DFT results

Compound, Space group, Case, Method, Remark, Result
ordered ZrSe1.75S0.25, R3m, -, PET-OMAD-S (machine-learned potential), -, G_H 24.18 GPa; modulus of elasticity (Hill average) 59.74 GPa; mixing energy relative to ZrS2 and ZrSe2 in the Fd-3m structure -0.256 meV per atom; ν_VRH 0.235; longitudinal sound speed in the polycrystalline material 3.611 km s⁻¹; polycrystalline shear wave velocity 2.124 km s⁻¹
La3LuO6, Pm, "nitrogen on the oxygen site (NO) (site 1 of 6), 1 in 18", TM, -, total spin moment m_s of the cell 1 μ_B; largest on-site spin moment 0.496 μ_B
Rb2Sb2SSe3, P1, "phosphorus on the selenium site (PSe) (site 1 of 3), 1 in 12", MS-B86bl, -, total spin moment m_s of the cell 0.999 μ_B; largest on-site spin moment 0.191 μ_B
L12 VPt3, -, "iridium on the platinum site (Ir_{Pt}), 1 in 24", r2SCAN+D3(BJ)-ATM, doubtful: it includes the strain energy of another functional's geometry, substitutional energy 0.2 eV
barium tungstate, C2/c, "phosphorus on the oxygen site (PO), 1 in 16", PBEsol, -, total spin moment m_s of the cell 1 μ_B; largest on-site spin moment 0.372 μ_B
platinum(II) sulfide, P4_2/m, "tungsten on the platinum site (WPt) (site 3 of 3), 1 in 16", r2SCAN, -, total spin moment m_s of the cell 3.926 μ_B; largest on-site spin moment 2.083 μ_B
Li2ReBr6, P-31m, "sheet, 2 layers", r2SCAN+rVV10, not the ground state, ionization energy 6.7 eV
MgLaCu2Ga2 (10-10), P-3m1, 11.0 Å film, r2SCAN, -, work function Φ 4.3 eV
In2MnTeO8, Cmmm, -, PBEsol, -, formation enthalpy -1.4 eV/atom
LaCoNiP2 (100), I-4m2, 5.7 Å film, HSE12, doubtful, total magnetic moment per atom 0.3 μB/atom
ordered Sn0.125Ge0.625Si0.25, Pmm2, "lead on the tin site (PbSn), 1 in 4", PBEsol, -, substitutional energy 0.7 eV
Ti6SnSb2, -, "(10-10)-oriented slab, about 12 Å thick (on the ordered crystal's own axes), with Ta for the outermost Ti", r2SCAN, -, work function Φ 4.2 eV
BaPt2AsSb (010), P2_1/m, 6.9 Å film, WC, -, theoretical E_gap 0.0 eV
Ba3AsPS8, P3m1, -, r2SCAN, -, cell volume per atom 26 Å3/atom
B5N4As, Imm2, -, AM05, -, N(E) within ~0.4 eV of E_F 0.036 states/eV per atom
Pb2SiGeO6, Fm-3m, -, AM05, -, cell volume per atom 11 Å3/atom